[PET-OMat-S (machine-learned potential)] WV3N4 [Cmm2]: bulk modulus K = 353 GPa